Computed values

Al4PN3 in No. 221
functional: DFT-PBEsol
remark: doubtful: the cell and its end members may not have kept one structure
mixing energy relative to AlN and AlP in the Fm-3m structure: 552.9 meV atom⁻¹

Al2PN in No. 123
functional: PET-OMat-S (machine-learned potential)
remark: doubtful: the cell and its end members may not have kept one structure
mixing energy relative to AlN and AlP in the Fm-3m structure: 585.7 meV atom⁻¹